First-principles data

Crystal & Symmetry & System & Theory & Result & expt. \\
\hline
orthorhombic CrSc$_2$TeO$_8$ & No. 65 & - & r2SCAN and HSE06 & highest polar LO phonon frequency 869 cm-1 & - \\
trigonal LaGeSbO$_6$ & No. 149 & - & DFT (r2SCAN) & ion-clamped dielectric constant 3.69; ionic dielectric constant 10.8; index of refraction (n) 1.92; optical birefringence 0.057; reflectance in the transparent region below the gap 0.099; electronic polarizability 13.5 Å³ per formula unit & - \\
orthorhombic BiB$_3$O$_6$ & - & - & DFT (r2SCAN) & square root of the a-axis mean-square displacement of O at 298 K 0.065 Å; √⟨u_b²⟩ of O at 298 K 0.068 Å; rms thermal displacement of O atoms parallel to c at 298 K 0.065 Å & - \\
tetragonal InCu$_2$Tm$_2$ & No. 127 & - & DFT (r2SCAN) & mean vibrational wavenumber of the Tm sublattice 92 cm-1; mean vibrational wavenumber of the Cu sublattice 137 cm-1; mean vibrational wavenumber of the In sublattice 98 cm-1 & - \\
rhombohedral Tl$_6$TeO$_6$ & No. 148 & evaluated at temperature T = 300 K & DFT (r2SCAN) & κ$_{ph}$ ∥ a 0.59 W/(m·K); phonon thermal conductivity along b 0.59 W/(m·K); κ$_{ph}$ ∥ c 0.56 W/(m·K) & - \\
tetragonal CoFe$_3$ & No. 123 & - & DFT (r2SCAN) & Raman efficiency dS/dΩ of the most intense line 0 ×10⁻⁹ per cm per sr; total Raman scattering efficiency 0 ×10⁻⁹ per cm per sr & - \\
rock-salt MgS & Fm-3m & - & DFT (r2SCAN) & pressure coefficient of the highest-frequency mode 8.8 cm-1/GPa; Grüneisen constant of the highest-frequency vibration 2.96; minimum mode Grüneisen parameter for frequencies at or above 50 cm-1 2.96; incompressibility 80 GPa & bulk modulus 78.9 GPa \\
Fe-langasite TaFe$_3$Sr$_3$Si$_2$O$_{14}$ & - & - & r2SCAN+U & max. phonon frequency 1018 cm-1; highest zone-center longitudinal optical phonon frequency 1008 cm-1; average phonon wavenumber 385 cm-1; Debye temperature Θ$_D$ based on the mean phonon frequency ⟨ω⟩ 738 K; largest phonon DOS gap 97 cm-1; zero-point vibrational energy 71.5 meV/atom & - \\